Calculated properties

According to r2SCAN meta-GGA, Sc2InS4 (#227) has a magnetic moment of 0.00 μB/atom.
At the r2SCAN meta-GGA level, CuMg2GaS4 (#31) shows a magnetic moment of 0.00 μB/atom.
At the r2SCAN meta-GGA level, Ti4CN3 (#65) shows a magnetic moment of 0.00 μB/atom.
At the HSE06 hybrid DFT level, Sc2SeS2 (Fddd) shows a magnetic moment of 0.00 μB/atom.